{"compound": "Ga1 In1 S2", "space_group": "R3m", "system": "sheet, layer number N = 1", "method": "r2SCAN+D3(BJ)", "avg. NN distance rNN [Å]": 2.429, "thickness t measured between outermost atomic centres [Å]": 4.901, "a-axis lattice constant [Å]": 3.711}
{"compound": "La1 Pt3 Si1", "space_group": "Pmm2", "system": "Si-site Ge (GeSi), 1 out of 6", "method": "r2SCAN+D3(BJ)", "remark": "doubtful: it includes the strain energy of another functional's geometry", "substitution energy [eV]": 0.83}
{"compound": "niobium indium carbide MAX phase", "system": "neutral interstitial In (In_{i}), 32-atom supercell, referenced to the pure elements", "method": "PBE", "remark": "doubtful", "E_f [eV]": 6.22}
{"compound": "orthorhombic nickel monogermanide", "space_group": "Pnma", "system": "(001) face, 5.7 Å thick film", "method": "PET-MAD-S 1.6 (machine-learned potential)", "surface energy per unit area [J/m^2]": 1.48}